DFT results

FeF₃(011̄2) surface at its five-coordinated site, reaction Fe* + 3 F* + 2 CH4(g) → Fe vacancy + FeF(CH3)2(g) + 2 HF(g) at a top Fe atom (originally bonded to 5 F), surface area of 1.33 nm² per cell by ωB97M-V//r²SCAN+rVV10 (remark: r2SCAN+rVV10 missed its lab check on which materials etch) → overall reaction energy per atom removed 7.38 eV